Calculated properties

BaBF5 (Pmn21, orthorhombic), (100) slab, t_film = 7.4 Å by DFT (r2SCAN) → calculated E_g (direct) 7.447 eV
Pb2NaRbAs2 (P3m1, trigonal), (11-20) slab, t_film = 10.7 Å by AM05 → calculated E_g (direct) 0.407 eV